- the gas-phase reaction Ir(acac)(chd) + NH3 → Ir(NH2)(chd) + Hacac, acac: acetylacetonato, chd: 1,3-cyclohexadiene: CCSD(T)//PBE0-D3(BJ) (remark: not checked against measurements) reaction enthalpy at 298 K 105.1 kJ/mol
- the gas-phase reaction CH3CCN(CH3)CH3 → CH3CCNCH3 + CH3: r2SCAN+rVV10//PBE0-D3(BJ) reaction enthalpy at 298 K 227.4 kJ/mol
- gas-phase silylation Ru(C2H5)Cp(CO)2 + SiH4 → Ru(C2H5)(SiH3)(CO)2 + CpH: PBE0-D3(BJ)//ωB97X-D3(BJ) (ωB97X-V for some structures) (remark: not checked against measurements) reaction enthalpy at 298 K 127.2 kJ/mol
- silylation channel of the gas-phase MoOCl4 + Si2H6 reaction leading to MoO(SiH3)Cl3 + SiH3Cl: CCSD(T)//ωB97X-D3(BJ) (remark: not checked against measurements) reaction enthalpy at 298 K -66.6 kJ/mol